Simulation summary

DFT (r2SCAN) gives Te incorporated on the S sublattice (TeS) in rhombohedral Cs₄SSe in R-3m (substitution level 1/4) an energy of substitution of 0.11 eV.